DFT results

r2SCAN+rVV10 run on MFM capacitor at V = 0 (film: Pca21 HfO₂ (001), both electrodes: Ru (0001)), 8 cation planes thick, hcp Ru strained to fit the film, abrupt single-domain model, polarization counted from cubic fluorite, polarized from bottom to top, with one O moved from the film's outermost layer into the electrode at the top interface, one per 79 Å², neutral cell (remark: not checked against measurements; the electrode is strained by up to 6.4%) finished: relaxed d_min(vac–Ru) = 2.24 Å, relaxed d_min(vac–O) = 2.05 Å, relaxed d_min(vac–Hf) = 1.97 Å, optimized distance between the moved O and the nearest Ru atom = 1.90 Å